Calculated properties

The (11-20) surface plane of rhombohedral SrLi4As2 in R-3m, no. 166 (4.4 Å thick) was studied in SCAN (remark: doubtful: it includes the strain energy of another functional's geometry), where its surface energy equals 0.69 J/m².
Within PET-OMat-S (machine-learned potential), the (100) surface plane of orthorhombic AuY in Cmcm, no. 63 (11.1 Å thick) is found to have a surface energy of 1.00 J/m².
Within r2SCAN+D3(BJ)-ATM, the (100) surface plane of tetragonal Sn2La4O in I4/mmm, no. 139 (7.2 Å thick) is found to have a surface energy of 1.03 J/m².
Within r2SCAN, the (001) surface plane of monoclinic Mo3Ta4 in C2/m, no. 12 (14.1 Å thick) is found to have a surface energy of 3.29 J/m².
The (11-20) surface of Mo2Ru4CuAl in R-3m (6.4 Å film) was studied in HSE06 (remark: doubtful: it includes the strain energy of another functional's geometry), where its surface energy equals 2.94 J/m².
The (010) surface plane of monoclinic Al3In2As5 in Cm, no. 8 (8.3 Å thick) was studied in PET-MAD-S 1.6 (machine-learned potential), where its surface energy equals 0.70 J/m².
Within PET-OMAD-S (machine-learned potential), the (0001) surface plane of rhombohedral Ru3Ta in R-3m, no. 166 (8.8 Å thick) is found to have a surface energy of 2.52 J/m².
The (10-10) surface plane of hexagonal CoWGe in P-62m, no. 189 (15.6 Å thick) was studied in r2SCAN, where its surface energy equals 2.32 J/m².
The (010) surface plane of orthorhombic HfSr2Te4 in Pbam, no. 55 (19.7 Å thick) was studied in r2SCAN, where its surface energy equals 0.50 J/m².
The (101) surface plane of tetragonal Co3Rh2 in I4/mmm, no. 139 (10.3 Å thick) was studied in WC (remark: doubtful: it includes the strain energy of another functional's geometry), where its surface energy equals 2.90 J/m².
Within PBEsol, the (11-20) surface of Mn2SnF6 in P-31m (8.3 Å film) is found to have a surface energy of 0.30 J/m².
Within r2SCAN, the (100) surface of CrP2 in C2/m (7.1 Å film) is found to have a surface energy of 1.54 J/m².
The (001) surface plane of monoclinic Cr2ScTe4 in C2/m, no. 12 (6.1 Å thick) was studied in PBEsol+SOC, where its surface energy equals 0.78 J/m².
The (001) surface of Nb2B3 in Cmcm (7.8 Å film) was studied in r2SCAN, where its surface energy equals 3.12 J/m².
Within HSE12, the (001) surface plane of tetragonal AuCs5Br4 in I4/mmm, no. 139 (18.0 Å thick) (remark: doubtful: it includes the strain energy of another functional's geometry) is found to have a surface energy of 0.08 J/m².
Within r2SCAN, the (100) surface plane of orthorhombic Pd3S in Cmcm, no. 63 (7.3 Å thick) is found to have a surface energy of 1.36 J/m².
Within LDA (VWN), the (001) surface plane of cubic TaSi in P213, no. 198 (7.5 Å thick) (remark: doubtful: it includes the strain energy of another functional's geometry) is found to have a surface energy of 2.50 J/m².
Within SevenNet-l3i5 (machine-learned potential), the (101) surface plane of tetragonal SnHf5Sb2 in I4/mcm, no. 140 (10.0 Å thick) is found to have a surface energy of 0.98 J/m².
Within PET-OMat-S (machine-learned potential), the (100) surface plane of tetragonal RuWV in P4/nmm, no. 129 (7.6 Å thick) is found to have a surface energy of 2.99 J/m².
Within rev-vdW-DF2, the (100) surface plane of tetragonal Al5P4Sb in I-4, no. 82 (13.3 Å thick) (remark: doubtful: it includes the strain energy of another functional's geometry) is found to have a surface energy of 1.47 J/m².
Within TM, the (100) surface plane of monoclinic dialuminum trisulfide in C2/m, no. 12 (22.3 Å thick) (remark: doubtful: it includes the strain energy of another functional's geometry) is found to have a surface energy of 0.35 J/m².
Within HSE06, the (11-20) surface plane of trigonal CrMoC in P3m1, no. 156 (4.4 Å thick) (remark: doubtful: it includes the strain energy of another functional's geometry) is found to have a surface energy of 3.28 J/m².
Within PET-OMAD-S (machine-learned potential), the (010) surface plane of orthorhombic V2NbC in Cmcm, no. 63 (13.2 Å thick) is found to have a surface energy of 2.64 J/m².
The (10-10) surface plane of hexagonal RhTiP in P-62m, no. 189 (5.4 Å thick) was studied in PBEsol (remark: doubtful: the cell's symmetry or starting geometry may have kept it from a lower structure), where its surface energy equals 2.55 J/m².